Calculated properties

- monoclinic hafnium oxide (#14), La_Hf-W_Hf associate, charge 0, spin 1/2, about C1 symmetry, nucleus: Hf with 7 O at 2.04 to 2.22 Å, 3.38 Å from the atom with the most spin: PBEsol on HSE06 geometries net spin on the atom (in its Voronoi cell) 0.010 electrons
- wurtzite AlN (P63mc), Hf on Al's site next to O on N's site, charge -1, spin 1/2, about Cs symmetry, nucleus: Hf with 1 O at 2.08 Å and 4 N at 2.09 to 2.84 Å, part of the defect and with the most spin: DD-PBE0 on HSE06 geometries net spin on the atom (in its Voronoi cell) 0.405 electrons
- zinc blende gallium arsenide (#216), O_As-Sn_Ga associate, charge +1, spin 1/2, about C3v symmetry, nucleus: Sn with 3 As at 2.61 Å and 1 O at 2.97 Å, part of the defect and with the most spin: PBEsol on HSE06 geometries (remark: this charge is never the stable one) net spin on the atom (in its Voronoi cell) 0.306 electrons
- A-type lanthanum oxide, Ge_La-Si_La associate, charge -1, spin 1/2, about C1 symmetry, nucleus: La with 7 O at 2.32 to 2.75 Å, 3.86 Å from the atom with the most spin: PBEsol on HSE06 geometries (remark: this charge is never the stable one) net spin on the atom (in its Voronoi cell) 0.006 electrons